Simulation summary

Ba2Pd4Sb2S [P-3m1]
functional: r2SCAN
volume per atom: 24.6 Å^3/atom

macedonite (PbTiO3)
functional: perturbation theory for the dielectric response (r2SCAN)
clamped-ion dielectric constant ε∞ for polaron modeling: 6.37

Li3TlHgTe3 [Pmm2]
functional: r2SCAN+rVV10
volume per atom: 27.5 Å^3/atom

cubic TlPt3O4 (thallium platinum oxide) [Fm-3m]
functional: HSE06
calculated minimum direct band gap: 2.39 eV

orthorhombic Na2MnI2Br2 [Cmmm]
functional: r2SCAN+U
conduction-band effective mass: 1.70 m0

tetragonal Na4GaGe (sodium gallium germanide) [P4/nmm]
functional: r2SCAN
E_f: -0.08 eV/atom

Cs2NiAs2 [Cmcm]
functional: r2SCAN+rVV10 with independent particles and HSE06's gap, where absorption reaches 1 per μm
remark: by direct transitions alone, 0.20 eV above the indirect gap
absorption onset (α = 1 μm⁻¹): 1.78 eV

cubic Cs2IrInH6 (cesium iridium indium hydride) [Fm-3m]
functional: r2SCAN+rVV10
crystal density: 5.96 g/cm³
formation energy ΔEcp relative to the most competing phases: 113 meV atom⁻¹
E_coh per atom: 2.84 eV/atom

orthorhombic GaTeI [Pnnm]
functional: r2SCAN+rVV10
calculated minimum direct band gap: 1.87 eV

orthorhombic BaZnGeSe4 [I222], carriers: electrons
functional: HSE06 with spin-orbit coupling where it matters
conduction-band effective mass: 0.41 m0

tetragonal Sc2ZrSi2 (scandium zirconium silicide) [P4/mbm]
functional: r2SCAN
current spin polarisation (positive for majority spin): 0.0 %
ħω_p (minimum over directions): 2.65 eV
maximum directional plasma frequency ωp,max: 2.85 eV
resistivity–MFP product: 19.4 10⁻¹⁶ Ω m²
ρλ along the best axis: 17.0 10⁻¹⁶ Ω m²
highest ρλ among the transport axes: 20.8 10⁻¹⁶ Ω m²

orthorhombic LiAuSe (lithium gold selenide) [Cmcm]
functional: r2SCAN+rVV10
lowest optical phonon frequency at Γ: 30 cm-1
frequency of the highest optical mode at the Γ point (LO–TO splitting included): 439 cm-1